DFT results

* Ag₂CuIn [P3m1], (11-20)-oriented surface, 4.5 Å slab: DFT-PBEsol work function 4.5 eV
* PbSnSTe [R3m], (11-20)-oriented surface, 6.6 Å slab: DFT-PBE electron affinity 4.0 eV
* CuAl2-type Zr₂Rh, (1 0 1)-oriented surface, 10.5 Å slab: DFT (LDA) (remark: doubtful: it includes the strain energy of another functional's geometry) surface energy 2.0 J/m²
* Ca₂Si₂As₃Br₃ [Cm]: PET-OMAD-S (machine-learned potential) (remark: without LO-TO splitting) highest zone-center phonon frequency 402 cm⁻¹
* ordered Zr₀.₅Ti₀.₅O₂ [I4₁/amd]: DFT-PBE lattice constant a 6.848 Å, lattice constant c 6.428 Å, density 4.474 g/cm³, mean distance to the nearest neighbour 1.864 Å, mean distance from Zr to its 8 nearest neighbours 2.259 Å [measured: Zr0.5Ti0.5O2 (orthorhombic, Pbcn): density 5.06 g/cm³]
* ScInO₃ [R3c], (11-20)-oriented surface, 8.0 Å slab: vdW-DF-cx electron affinity 4.0 eV
* AlTaO4 [Pbcn], (010) surface, 16.9 Å film: SevenNet-0+D3(BJ) (machine-learned potential) surface energy 1.5 J/m²
* KO4Br [I41/a], Rb substituting for K, 1 in 4: DFT-PBEsol calculated widest gap near the Fermi level 3.138 eV, calculated gap between filled and empty levels 3.138 eV
* PbS2 [Ibam], Sb substituting for Pb, under +1% of biaxial strain in the (100) plane, 1 in 8: DFT-PBEsol lattice constant a 5.983 Å, lattice constant b 6.131 Å, lattice constant c 7.536 Å, mean distance from the doped site to its 8 nearest neighbours 2.958 Å, change in volume per atom -0.192 %
* tetragonal dimanganese arsenide [P4/nmm], (0 0 1)-oriented surface, 6.3 Å slab: DFT-PBE work function 3.8 eV
* TiNbAl₆ [C2/m], neutral missing Al atom (next to 8 Al, 3 Nb and 1 Ti), supercell size: 24 atoms: SCAN density of states within about 0.4 eV of the Fermi level 0.488 states/eV per atom
* InAl₂Sb₃ [P3m1]: HSE06@PBE calculated band gap 1.3 eV